Calculated properties

## clean (10-10) surface of wurtzite ZnO, surface O atom (bonded to 2 Zn, and to Hf of the adsorbate; 0.2 Å below the adsorbate-free surface's top heavy atom) beside the adsorbed product of the step Hf(NMe2)3* → Hf(NMe2)2* + NMe2* (earlier: Hf(NMe2)4 dissociates at its bond to NMe2), coverage 0.75 per nm²
r2SCAN ΔSCF on r2SCAN+rVV10 geometries results
remark: its lab check passed, but had no case like this; the product may have lower forms
core-level O 1s binding energy (from the vacuum level of the adsorbate-free surface, calibrated to one measured line): 535.74 eV
core-level O 1s binding-energy shift (relative to the substrate's own line): 0.28 eV
initial-state part of the O 1s shift (relative to the substrate's own line): 0.13 eV
final-state (screening) part of the O 1s shift (relative to the substrate's own line): 0.15 eV

## Sb–Bi pair (neutral atoms, isolated), lowest electronic state found, relative to the separate atoms
scalar-relativistic r2SCAN results
remark: not checked against measurements; lacks spin-orbit coupling, which matters here
interaction energy (2 Å apart): 3.040 eV
interaction energy (2.2 Å apart): -0.771 eV
interaction energy (2.4 Å apart): -2.205 eV

## gas-phase dissociative ionization e⁻ + Co(MeCp)(CO) → Co(MeCp) + CO⁺ + 2 e⁻
ωB97M-V//ωB97X-D3(BJ) results
remark: not checked against measurements
thermochemical threshold energy at 0 K: 16.03 eV

## aqueous cleavage of the Si-H bond of Si(OSiH3)3-H (a cluster model of silicon's native oxide) by HO2⁻ (keeping its O-O bond), 3 further explicit waters, etchant at 1 mol/L, associative path
ωB97M-V/SMD//B3LYP-D4 results
remark: this method missed its lab check
Gibbs energy of the reactant complex relative to the separated reactants (25 °C): 25.7 kJ/mol
Gibbs energy of the first transition state relative to the separated reactants (Si-O forms, 25 °C): 37.3 kJ/mol
Gibbs energy of the intermediate relative to the separated reactants (adduct, 25 °C): -1.5 kJ/mol
Gibbs energy of the second transition state relative to the separated reactants (Si-H breaks and H transfer, 25 °C): 49.6 kJ/mol
Gibbs energy of the product complex relative to the separated reactants (25 °C): -71.1 kJ/mol